Calculated properties

Compound; System; Theory; Remark; Result
B in place of Si at the interface of IrSi(001) on Si(111); 0.65×10¹⁴ per cm²; r²SCAN; "another sort of site lies lower; the contact is strongly strained; an idealized interface; this method failed its lab check"; "dopant segregation energy (interface minus Si bulk) -0.48 eV; interfacial segregation energy relative to bulk IrSi -1.59 eV"
substitutional Si on the Ga or In site at the In₀.₂₅Ga₀.₇₅As/GaAs(001) heterointerface; 1.56×10¹⁴ per cm²; HSE06; -; "interfacial segregation energy relative to bulk GaAs -0.07 eV; interfacial segregation energy relative to bulk In₀.₂₅Ga₀.₇₅As 0.02 eV; site-energy difference ΔE (In₀.₂₅Ga₀.₇₅As interior − GaAs interior) -0.09 eV"
Ga_Ge at the NiGe(010)/Ge(001) interface; 1.55×10¹⁴ per cm²; r²SCAN; "an idealized interface; this method failed its lab check"; "dopant segregation energy (interface minus Ge bulk) -0.62 eV; interfacial segregation energy relative to bulk NiGe -0.11 eV; partitioning energy (bulk NiGe minus bulk Ge) -0.50 eV"
Bi in place of Si at the interface of Y3Si5(0001) on Si(111); 0.65×10¹⁴ per cm²; r²SCAN; "an idealized interface; this method failed its lab check"; "dopant segregation energy (interface minus Si bulk) -0.70 eV; interfacial segregation energy relative to bulk Y₃Si₅ 0.34 eV"